DFT results

| Formula | System | Theory | Remark | Result |
|---|---|---|---|---|
| Be-doped, O-deficient anatase TiO2 (1 Be_Ti + 1 V_O in 12 f.u.) | lowest arrangement found, stress-free, space group Cm, the ideal anatase cell's axes a ≤ b, single domain at 0 K and fixed strain | LDA | the same calculation in r2SCAN+rVV10 missed its lab check | ΔD/(ε_0 ΔE) along a between E = ±1 MV/cm 38.1; induced polarization P_ind (1 MV/cm, E ∥ a) 3.29 μC cm⁻²; capacitive energy density at an a-axis electric field of 1 MV/cm 1.64 J/cm³ |
| reaction CuI* + B* → Cu* + BI* on Cu(111) | - | r²SCAN+rVV10//rev-vdW-DF2 | the same calculation in rev-vdW-DF2 missed its lab check; the saddle is only one stage's, and another may be higher; a lower minimum lies just before the saddle; DFT didn't follow the whole path; the top lies below the separated reactants or products | activation barrier from reactants adsorbed at infinite separation -0.02 eV |